DFT results

LAK on r²SCAN geometries run on a-InGaZnO4 model prepared by cooling at 270 K/ps, Ga atom (bonded to 5 O; to 4 O without the defect; 3.98 Å from the defect) at an O vacancy holding one H (charge -1; as H on metal; the missing O was bonded to 1 In and 3 Zn; nearest metals In at 1.6 Å, In at 1.8 Å, Zn at 2.0 Å, Zn at 3.6 Å and In at 3.9 Å) (remark: such values missed their lab check; a learned potential made the glass; metals trap two of the electrons, and in HSE06 such forms are almost never as stable as charge +1; includes a lasting rearrangement of the glass; the sign means little, as η is near 1) finished: quadrupole coupling C_Q of ⁷¹Ga = 19.9 MHz